Q: What does rMS-RPBEl give for Rh7In3 (C2/m, monoclinic) (remark: doubtful: it includes the strain energy of another functional's geometry)?
A: The formation energy is -0.16 eV/atom.

Q: What does r2SCAN+SOC give for the (010) surface plane of Au2Ag7Ga2 (C2/m, monoclinic) (film thickness 12.0 Å) (remark: doubtful: it includes the strain energy of another functional's geometry)?
A: The surface energy is 1.14 J/m2.

Q: What does PET-MAD-S 1.6 (machine-learned potential) give for Ba3Au4In2 (C2/m, monoclinic)?
A: The formation energy is -0.75 eV/atom.

Q: What does SevenNet-l3i5 (machine-learned potential) give for La2Au6Al (P-3m1, trigonal)?
A: The lowest optical phonon at the zone centre (negative if imaginary) is 44.05 cm⁻¹.

Q: What does LDA give for the neutral Se vacancy (site 1 of 3) in NbW3S2Se6 (Imm2, orthorhombic) (24-atom simulation cell, with respect to the elemental phases) (remark: doubtful: it includes the strain energy of another functional's geometry)?
A: The formation energy is 2.93 eV.

Task: estimate the HSE06 result for a Sn dopant on an In site (site 3 of 4) in In3AsSb2 (P-4m2, tetragonal) (1-in-12 replacement).
Answer: calculated gap between filled and empty levels 0.000 eV

Q: What does r2SCAN+D3(BJ) give for a sheet of HgTeCl (P-1) (3 layers)?
A: The cleavage energy is 0.41 J/m2.

Task: estimate the r2SCAN result for the (11-20) surface plane of CaZn2Bi2 (P-3m1, trigonal) (film thickness 9.1 Å).
Answer: ionization energy 3.94 eV

Task: estimate the PBEsol result for Cu2CdHg3Ga2Se8 (C2, monoclinic).
Answer: volume 25.0 Å³/atom

Q: What does r2SCAN give for a neutral In-on-As antisite defect (site 1 of 3) in In5Al2PAs6 (I-4m2, tetragonal) (28-atom simulation cell, with respect to the elemental phases)?
A: The formation energy is 2.87 eV.

Task: estimate the PET-OMAD-S (machine-learned potential) result for a Se dopant on a P site (next to 3 Hf and 3 Zr) in HfZr3Sb2P2 (P3m1, trigonal) (1-in-8 replacement).
Answer: substitution energy 0.75 eV

Q: What does BEEF-vdW give for Pb substituting for Ge (site 2 of 3) in Ca2Pt3NiGe4 (C222) (1 in 12)?
A: The density of states within about 0.4 eV of the Fermi level is 0.524 states/eV per atom.